trigonal Zn3S2Te [P3m1, #156], I on the S site (site 1 of 2), dopant: I, 25% / PBEsol (remark: doubtful) / total spin magnetic moment of the cell: 0.439 Bohr magnetons / largest local magnetic moment (spin contribution): 0.090 Bohr magnetons
N2S3Cl2, Br on the S site (site 3 of 3) in a sheet, 1 in every 15 substituted / PBEsol / total spin magnetic moment of the cell: 1 Bohr magnetons / largest local magnetic moment (spin contribution): 0.158 Bohr magnetons
Sn2V2S3Se5, neutral missing Se atom (site 1 of 5) in a sheet, periodic cell with 36 atoms / N12 (remark: doubtful: the moment doesn't fit the electron count, so bands are partly filled on this k-mesh) / total spin magnetic moment of the cell: 7.46 Bohr magnetons / largest local magnetic moment (spin contribution): 1.244 Bohr magnetons
Cd4SSe3 [Pm], neutral Cd interstitial, 32-atom cell / LDA / total spin magnetic moment of the cell: 0.000 Bohr magnetons / largest local magnetic moment (spin contribution): 0.000 Bohr magnetons
orthorhombic W2ZrO8 [Pmn21, #31], La on the Zr site, 1 in every 4 substituted / r2SCAN+rVV10 / total spin magnetic moment of the cell: 1 Bohr magnetons / largest local magnetic moment (spin contribution): 0.247 Bohr magnetons
trigonal Co8MoNbTa2 [P3m1, #156], neutral missing Co atom (site 3 of 4), periodic cell with 36 atoms / r²SCAN (remark: doubtful: two programs disagree under PBEsol) / total spin magnetic moment of the cell: 41.59 Bohr magnetons
trigonal FeAcNaH6 [P3m1, #156], neutral missing Ac atom, periodic cell with 54 atoms / PBEsol / total spin magnetic moment of the cell: 3 Bohr magnetons / largest local magnetic moment (spin contribution): 0.610 Bohr magnetons
monoclinic NiSiO3 [C2/c, #15], neutral missing O atom (site 3 of 3), periodic cell with 40 atoms / r2SCAN+rVV10 / total spin magnetic moment of the cell: 16 Bohr magnetons / largest local magnetic moment (spin contribution): 1.717 Bohr magnetons
K2Hg2SO3Cl4 [P21/m], neutral S-on-Hg antisite (next to 2 Cl), 24-atom cell / SCAN+rVV10 / total spin magnetic moment of the cell: 2 Bohr magnetons / largest local magnetic moment (spin contribution): 0.872 Bohr magnetons
cubic GaNiFe2 [F-43m, #216], neutral missing Ni atom, periodic cell with 32 atoms / r²SCAN (remark: doubtful) / total spin magnetic moment of the cell: 42.22 Bohr magnetons
hexagonal LiO, Hf on the Li site (site 2 of 2), 1 in every 16 substituted / MVS / total spin magnetic moment of the cell: 3 Bohr magnetons / largest local magnetic moment (spin contribution): 0.397 Bohr magnetons
Ga2Al2PAs3 [Cm], neutral As vacancy (site 4 of 4), 32-atom cell / LDA (remark: doubtful) / total spin magnetic moment of the cell: 0.000 Bohr magnetons / largest local magnetic moment (spin contribution): 0.000 Bohr magnetons
rhombohedral InYSe3 [R3c, #161], neutral missing Y atom, periodic cell with 30 atoms / MVS / total spin magnetic moment of the cell: 1 Bohr magnetons / largest local magnetic moment (spin contribution): 0.328 Bohr magnetons
Mg3Zn4S2Se5 [R3m], Sb substituting for S (next to 4 Zn), 1 in 6 / r²SCAN / total spin magnetic moment of the cell: 1 Bohr magnetons / largest local magnetic moment (spin contribution): 0.262 Bohr magnetons
fluorite PuO2, P on the O site, dopant: P, 3.12% / PBEsol / total spin magnetic moment of the cell: 63 Bohr magnetons / largest local magnetic moment (spin contribution): 3.650 Bohr magnetons
tetragonal ScNaRb2Br6 [I4/m, #87], neutral missing Br atom (4-fold site), periodic cell with 30 atoms / r2SCAN+rVV10 / total spin magnetic moment of the cell: 1 Bohr magnetons / largest local magnetic moment (spin contribution): 0.478 Bohr magnetons
stannite ZnCu2SiS4, Ga on the Zn site, 1 in every 4 substituted / r²SCAN (remark: doubtful) / total spin magnetic moment of the cell: 0.111 Bohr magnetons / largest local magnetic moment (spin contribution): 0.029 Bohr magnetons
monoclinic Fe2MgO4 [P2/m, #10], Mn on the Fe site, 1 in every 8 substituted / PBEsol / total spin magnetic moment of the cell: 1 Bohr magnetons / largest local magnetic moment (spin contribution): 3.244 Bohr magnetons
rhombohedral RuCa3NaO6 [R-3c, #167], Ir on the Ru site, 1 in every 4 substituted / r²SCAN (remark: not the ground state) / total spin magnetic moment of the cell: 11 Bohr magnetons / largest local magnetic moment (spin contribution): 1.755 Bohr magnetons
epsilon-InSe, Fe on the Se site (site 1 of 2), 1 in every 16 substituted / r²SCAN / total spin magnetic moment of the cell: 4 Bohr magnetons / largest local magnetic moment (spin contribution): 3.400 Bohr magnetons
tetragonal In5NP4 [I-4, #82], neutral missing In atom (next to 1 N), periodic cell with 30 atoms / r2SCAN+rVV10 / total spin magnetic moment of the cell: 0.962 Bohr magnetons / largest local magnetic moment (spin contribution): 0.096 Bohr magnetons
monoclinic CsSiTe3 [Cc, #9], I on the Te site (site 2 of 6), 1 in every 24 substituted / PBEsol+D3 / total spin magnetic moment of the cell: 1 Bohr magnetons / largest local magnetic moment (spin contribution): 0.358 Bohr magnetons
rhombohedral BiMoF6 [R-3, #148], neutral Mo-on-Bi antisite defect, periodic cell with 32 atoms / LDA (remark: doubtful) / total spin magnetic moment of the cell: 9 Bohr magnetons / largest local magnetic moment (spin contribution): 2.864 Bohr magnetons
CsRbBrI [P4/mmm], Te substituting for I, 12.5% Te / LDA / total spin magnetic moment of the cell: 1 Bohr magnetons / largest local magnetic moment (spin contribution): 0.919 Bohr magnetons
cubic IrMn3 [Pm-3m, #221], neutral missing Mn atom, periodic cell with 32 atoms / r²SCAN / total spin magnetic moment of the cell: 96.49 Bohr magnetons / largest local magnetic moment (spin contribution): 4.119 Bohr magnetons
tetragonal Rb2TeI6, neutral missing I atom (3-fold site), periodic cell with 36 atoms / PBEsol / total spin magnetic moment of the cell: 1 Bohr magnetons / largest local magnetic moment (spin contribution): 0.342 Bohr magnetons
orthorhombic CdMgSTe [I212121, #24], As on the S site, 1 in every 8 substituted / PBEsol+D3(BJ) / total spin magnetic moment of the cell: 1 Bohr magnetons / largest local magnetic moment (spin contribution): 0.489 Bohr magnetons
MgI2 [P3m1], Te substituting for I (site 3 of 6), 1 in 24 / r2SCAN+D4 / total spin magnetic moment of the cell: 1 Bohr magnetons / largest local magnetic moment (spin contribution): 0.499 Bohr magnetons
normal spinel Al2MgO4, Cu on the Mg site, dopant: Cu, 25% / r²SCAN / total spin magnetic moment of the cell: 1 Bohr magnetons / largest local magnetic moment (spin contribution): 0.713 Bohr magnetons
triclinic InCsBr3 [P-1, #2], Se on the Br site (site 1 of 3), 1 in every 18 substituted / PBEsol / total spin magnetic moment of the cell: 1 Bohr magnetons / largest local magnetic moment (spin contribution): 0.251 Bohr magnetons
Hf4ZrS5Se5 [P3m1], P substituting for Se (site 4 of 5), 1 in 15 / r2SCAN+D3(BJ) (remark: doubtful) / total spin magnetic moment of the cell: 0.139 Bohr magnetons / largest local magnetic moment (spin contribution): 0.033 Bohr magnetons
cubic ZnMg3O4 [P-43m, #215], neutral missing Zn atom, periodic cell with 32 atoms / r²SCAN / total spin magnetic moment of the cell: 2 Bohr magnetons / largest local magnetic moment (spin contribution): 0.338 Bohr magnetons